Calculated properties

Compound	Case	Theory	Remark	A_iso(¹¹⁵In) [MHz]	b(¹¹⁵In) (A∥ = a + 2b) [MHz]
InP	P-C pair (PIn–CP), charge 0, spin 1/2, about Cs symmetry, nucleus: In with 4 P at 2.56 to 2.58 Å, 2.58 Å from the atom with the most spin	PBEsol on HSE06 geometries	the isotropic part lacks core polarization	230	10.4